{"compound": "TiGaLaBaO6", "space_group": "P21/m", "method": "r²SCAN", "magnetic moment per atom [μ_B/atom]": 0.00}
{"compound": "Nb6I13F", "space_group": "Cmc21", "method": "r2SCAN+rVV10", "magnetic moment per atom [μ_B/atom]": 0.00}
{"compound": "Bi2Hg2PtPd", "space_group": "P-1", "method": "r2SCAN+rVV10", "magnetic moment per atom [μ_B/atom]": 0.00}
{"compound": "V2W3O14", "space_group": "P21/m", "method": "r2SCAN+D4", "magnetic moment per atom [μ_B/atom]": 0.00}
{"compound": "BiScO3", "space_group": "Pca21", "method": "r²SCAN", "magnetic moment per atom [μ_B/atom]": 0.00}
{"compound": "Re4Ag12O16Te3Se", "space_group": "R3", "method": "r²SCAN", "magnetic moment per atom [μ_B/atom]": 0.00}
{"compound": "AlY2SiSe4", "space_group": "P-3m1", "method": "HSE", "magnetic moment per atom [μ_B/atom]": 0.00}
{"compound": "WV12Ta6TiS38", "space_group": "P1", "method": "r²SCAN", "remark": "the magnetic order is undecided", "magnetic moment per atom [μ_B/atom]": 0.24}
{"compound": "sulvanite-type Cu3TaSe4", "space_group": "P-43m", "method": "r2SCAN+rVV10", "magnetic moment per atom [μ_B/atom]": 0.00}
{"compound": "Al6PdCa", "space_group": "P4/mmm", "method": "r²SCAN", "magnetic moment per atom [μ_B/atom]": 0.00}
{"compound": "Mg2Zr5Ta2N10", "space_group": "R-3m", "method": "r²SCAN", "magnetic moment per atom [μ_B/atom]": 0.00}
{"compound": "Ta4AsSe", "space_group": "Pmma", "method": "r2SCAN+rVV10", "magnetic moment per atom [μ_B/atom]": 0.00}
{"compound": "RuNdSi2", "space_group": "P21/m", "method": "r²SCAN", "remark": "4f moments left out", "magnetic moment per atom [μ_B/atom]": 0.00}
{"compound": "Zn4Sb5I", "space_group": "I-4", "method": "r2SCAN+rVV10", "magnetic moment per atom [μ_B/atom]": 0.00}
{"compound": "CoNiSi", "space_group": "Pnma", "method": "r²SCAN", "remark": "the magnetic order is undecided", "magnetic moment per atom [μ_B/atom]": 0.42}
{"compound": "Zr2Hf3N4", "space_group": "C2/m", "method": "r²SCAN", "magnetic moment per atom [μ_B/atom]": 0.00}
{"compound": "Mg3Te2I2", "space_group": "R-3m", "method": "r²SCAN", "magnetic moment per atom [μ_B/atom]": 0.00}
{"compound": "PbCaO3", "space_group": "Pnma", "method": "HSE", "magnetic moment per atom [μ_B/atom]": 0.00}
{"compound": "MgCdSi2P4", "space_group": "I-4", "method": "r²SCAN", "magnetic moment per atom [μ_B/atom]": 0.00}
{"compound": "Mn7RbGe2", "space_group": "Cmcm", "method": "r²SCAN", "remark": "the magnetic order is undecided", "magnetic moment per atom [μ_B/atom]": 0.00}
{"compound": "ordered Ta0.5Nb0.5OI2", "space_group": "Pmn21", "method": "HSE", "magnetic moment per atom [μ_B/atom]": 0.00}
{"compound": "BaRuRhGe2", "space_group": "I-4m2", "method": "revTPSS", "magnetic moment per atom [μ_B/atom]": 0.00}
{"compound": "BiLaKSb3O11", "space_group": "P23", "method": "r2SCAN+U", "magnetic moment per atom [μ_B/atom]": 0.00}
{"compound": "Hf2B2O7", "space_group": "Pnma", "method": "r²SCAN", "magnetic moment per atom [μ_B/atom]": 0.00}